DFT results

Cu2Co2O3 in #38
functional: r²SCAN+U
elastic shear modulus: 26 GPa
elastic modulus (E): 74 GPa

MgAl2O4 in Cmmm
functional: r2SCAN meta-GGA
elastic shear modulus: 75 GPa
elastic modulus (E): 194 GPa
lab value: MgAl2O4 (spinel, Fd-3m): shear modulus = 109 GPa, Young's modulus = 238 GPa (ceramic, 5% porosity)

Fe4Co4C in #139
functional: r2SCAN meta-GGA
elastic shear modulus: 67 GPa
elastic modulus (E): 178 GPa

SrFe4V2O12 in #160
functional: r²SCAN+U
elastic shear modulus: 45 GPa
elastic modulus (E): 123 GPa

Mg2VO3 in #139
functional: r²SCAN+U
elastic shear modulus: 125 GPa
elastic modulus (E): 303 GPa

Mn3Pd4Te4 in #215
functional: r2SCAN meta-GGA
elastic shear modulus: 18 GPa
elastic modulus (E): 50 GPa

AgAlS2 in #115
functional: r2SCAN meta-GGA
elastic shear modulus: 22 GPa
elastic modulus (E): 59 GPa

CrSi4O11 in #4
functional: r²SCAN+U+rVV10
elastic shear modulus: 17.8 GPa
elastic modulus (E): 45.7 GPa

Mg4Si2O7(OH)2·H2O in Cm
functional: r²SCAN+rVV10
elastic shear modulus: 26 GPa
elastic modulus (E): 70 GPa

Ni2VO3(AsO4) in Cc
functional: r²SCAN+U
elastic shear modulus: 36 GPa
elastic modulus (E): 95 GPa

CrWN2 in #166
functional: r2SCAN meta-GGA
elastic shear modulus: 187.2 GPa
elastic modulus (E): 459 GPa

Be3WN4 in #121
functional: r2SCAN meta-GGA
elastic shear modulus: 117 GPa
elastic modulus (E): 292 GPa

Co4NiPt3 in #139
functional: r2SCAN meta-GGA
elastic shear modulus: 96 GPa
elastic modulus (E): 253 GPa

LiNbMoB6 in #187
functional: r2SCAN meta-GGA
elastic shear modulus: 227 GPa
elastic modulus (E): 524 GPa

Fe3O4F in #63
functional: r2SCAN meta-GGA
elastic shear modulus: 43 GPa
elastic modulus (E): 115 GPa

K4Mg2OsTaO6F6 in #139
functional: r²SCAN+U+rVV10
elastic shear modulus: 85 GPa
elastic modulus (E): 209 GPa

Ti3Mn5Al in #40
functional: r2SCAN meta-GGA
elastic shear modulus: 81 GPa
elastic modulus (E): 172 GPa

Mn4Fe5 in #139
functional: r2SCAN meta-GGA
elastic shear modulus: 61 GPa
elastic modulus (E): 151 GPa

La2FeVO6 in #14
functional: r²SCAN+U
elastic shear modulus: 74 GPa
elastic modulus (E): 194 GPa

Zr3OsB4 in #47
functional: r2SCAN meta-GGA
elastic shear modulus: 183.7 GPa
elastic modulus (E): 438 GPa

Li8Tl4Bi3Sb in #164
functional: r²SCAN+rVV10
elastic shear modulus: 22 GPa
elastic modulus (E): 54 GPa

Ni2VSi in #194
functional: r2SCAN meta-GGA
elastic shear modulus: 92 GPa
elastic modulus (E): 238 GPa

K2MnH4 in #62
functional: r2SCAN meta-GGA
elastic shear modulus: 6 GPa
elastic modulus (E): 17 GPa

TaOsIr in #141
functional: r2SCAN meta-GGA
elastic shear modulus: 157 GPa
elastic modulus (E): 406 GPa